{"formula": "t-HfO2 (110) slab in vacuum (P42/nmc, 2 cation layers)", "case": "hkl for a 3.6 × 3.6 × 5.2 Å cell, adsorbate-free, in-plane cell optimized, areas quoted as cleaved", "xc": "HSE06 on r2SCAN+rVV10 geometries", "remark": "not checked against measurements", "parent-crystal ΔE vs. bulk monoclinic (P21/c) [meV per cation]": 154.7}